DFT results

Formula & Symmetry & Case & Functional & E$_{vac}$ − E$_{VBM}$ [eV] \\
\hline
SnGe$_2$Si$_2$ (110) surface & #12 & 8.0 Å slab, dangling bonds saturated with H & HSE03 & 5.10 \\
radium tin fluoride RaSnF₆ & R3̄, rhombohedral & (112̄0)-oriented surface, 3.8 Å film & DFT-HSE06 & 10.60 \\